[dielectric-dependent range-separated hybrid r2SCAN] Sb-for-Se substitution in a freestanding 1T-phase ZrSe2 monolayer (remark: such values missed their lab check): transition level above valence band (0/-1) = 0.91 eV, transition level below conduction band (0/-1) = 0.91 eV, transition level relative to the vacuum level (0/-1) = -5.59 eV
[HISS] α-quartz GeO2 (P3121), Al on Ge's site, net spin 2 μB at charge +1 and 1 μB at charge 0, in a metastable form at charge 0 (remark: this method missed its lab check): transition level above valence band (+1/0) = 1.23 eV, transition level below conduction band (+1/0) = 5.68 eV
[r2SCAN+rVV10 with HSE06 band edges] 3R-MoS2, Gd(Mo) (remark: a charge may not be stable; an unsure finite-size correction; this method missed its lab check; 4f levels left out): transition level above valence band (-2/-3) = 1.29 eV, transition level below conduction band (-2/-3) = 0.14 eV
[r2SCAN with HSE06 band edges] cubic Al3InAs4 (P-43m, cubic), substitutional vanadium on the indium site, alloy with an ordered atomic arrangement (remark: not converged with the cell's size; less sure for a partly filled d or f shell; a charge may not be stable; this method missed its lab check): transition level above valence band (+1/0) = 0.02 eV, transition level below conduction band (+1/0) = 2.13 eV
[DFT-HSE06] zinc-blende GaP (F-43m, cubic), Pt(Ga), lowest-energy configuration for each charge state (remark: the spin is unsure; not checked against measurements): transition level above valence band (0/-1) = 0.92 eV, pressure coefficient of the transition level's height above the valence band (0/-1) = -12 meV/GPa, pressure coefficient of the transition level's depth below the conduction band (0/-1) = -8 meV/GPa
[DFT-HSE06] tetragonal HfSiO4 (I41/amd, tetragonal), La(Hf)–V(O) complex, lowest-energy configuration for each charge state (remark: not checked against measurements): transition level above valence band (+1/-1) = 3.70 eV, pressure coefficient of the transition level's height above the valence band (+1/-1) = -5 meV/GPa, pressure coefficient of the transition level's depth below the conduction band (+1/-1) = 30 meV/GPa
[DFT-HSE06] zinc-blende CdTe, Ge(Cd), net spin moment: 0 μB for charge +2, 1 μB for charge +1: transition level above valence band (+2/+1) = 0.53 eV, transition level below conduction band (+2/+1) = 0.99 eV
[HISS] monoclinic Ga2O3, K(Ga), Ga site, CN = 4 (O), d_avg = 1.84 Å, M = 4 μB (q = +2), 3 μB (q = +1), metastable at q = +1 (remark: the same atoms are lower as another defect; the spin is unsure; this method missed its lab check): transition level above valence band (+2/+1) = 0.89 eV, transition level below conduction band (+2/+1) = 4.50 eV
[DD-r2SCAN] cubic ZnTe (F-43m, cubic), H(i), net spin moment: 1 μB for charge 0, 0 μB for charge -1 (remark: one charge is never the lowest (negative U)): transition level above valence band (0/-1) = 0.75 eV, transition level below conduction band (0/-1) = 1.75 eV
[DD-r2SCAN] Si-I, Ga(Si)–In(Si) complex, net spin moment: 1 μB for charge -1, 0 μB for charge -2 (remark: the pair isn't bound at some charges): transition level above valence band (-1/-2) = 1.08 eV, transition level below conduction band (-1/-2) = 0.07 eV
[r2SCAN with HSE06 band edges] orthorhombic ZrPbO3, Re(Pb), 4h site, CN = 8 (O), d_avg = 2.73 Å (remark: spin-orbit coupling matters here, and is left out; less sure for a partly filled d or f shell; the host's gap is unsure): transition level above valence band (+4/+3) = 1.67 eV, transition level below conduction band (+4/+3) = 2.19 eV, transition level above valence band (+3/+2) = 1.96 eV, transition level below conduction band (+3/+2) = 1.90 eV, transition level above valence band (+2/0) = 2.48 eV, transition level below conduction band (+2/0) = 1.38 eV
[r2SCAN+rVV10 on r2SCAN geometries] an extra Ca atom in silicon-rich hydrogenated amorphous silicon nitride (SiN:H) with 13% H, mean over cells' lowest sites (remark: not checked against measurements; the glass is a bond-switching model; a charge between them is left out, as it didn't stay on the guest): transition level above valence band (+2/0) = 1.12 eV
[r2SCAN+rVV10 on r2SCAN geometries] added Ni atom in a-MgSiO3, ensemble mean over amorphous models, lowest-energy site in each (remark: not checked against measurements; a learned potential made the glass; charge or spin leaves the guest in some cells; inside a band): transition level above valence band (+3/+2) = -0.83 eV
[HISS] alpha-Al2O3 (R-3c, rhombohedral), Pt(Al), net spin moment: 1 μB for charge -2, 0 μB for charge -3 (remark: one charge is never the lowest (negative U); this method missed its lab check): transition level above valence band (-2/-3) = 7.00 eV, transition level below conduction band (-2/-3) = 2.45 eV
[DFT-HSE06] cubic Al3GaP4 (P-43m, cubic), I(P), alloy with an ordered atomic arrangement: transition level above valence band (+2/0) = 1.82 eV, transition level below conduction band (+2/0) = 0.48 eV
[DFT-HSE06] cubic CdMg3Te4 (P-43m, cubic), Rh(Cd), alloy with an ordered atomic arrangement (remark: spin-orbit coupling matters here, and is left out; less sure for a partly filled d or f shell; the host's gap may be too narrow): transition level above valence band (+1/0) = 0.31 eV, transition level below conduction band (+1/0) = 2.44 eV, transition level above valence band (0/-1) = 1.75 eV, transition level below conduction band (0/-1) = 1.00 eV